Computed values

AuIn$_{2}$Zr$_{2}$ [I4/mmm] by r2SCAN → energy of formation -0.33 eV per atom
MnO [Pbca] by r2SCAN+U → energy of formation -1.93 eV per atom [experimental value: MnO (manganosite, Fm-3m): formation enthalpy -385.22 kJ/mol (298 K, calorimetry)]
AgGeLiO$_{2}$ [Cm], non-spin-polarized by r2SCAN → energy of formation -1.50 eV per atom
As$_{3}$Ba$_{2}$CuMn$_{3}$Te [P4/nmm] by r2SCAN → energy of formation -0.94 eV per atom
Bi$_{2}$GeMg [I-42d] by r2SCAN+rVV10 → energy of formation 0.07 eV per atom
La2ZnNiS6 [Pc] by r2SCAN+rVV10 → energy of formation -1.50 eV per atom
Ge$_{3}$Pd$_{2}$Ta [Pbam] by r2SCAN → energy of formation -0.25 eV per atom
Cu$_{3}$Si [Pmma], non-spin-polarized by r2SCAN → energy of formation 0.01 eV per atom [experimental value: Cu3Si (phase not stated): formation enthalpy -13.6 kJ/mol]
BaMn$_{2}$Sb$_{4}$Sm$_{2}$ [I-42d] by r2SCAN → energy of formation -0.78 eV per atom
PdSiSr [P2$_{1}$3] by r2SCAN → energy of formation -0.81 eV per atom
CsCuFe2Se3S [Pc] by r2SCAN → energy of formation -0.70 eV per atom
BY$_{3}$ [Cmcm] by r2SCAN → energy of formation -0.14 eV per atom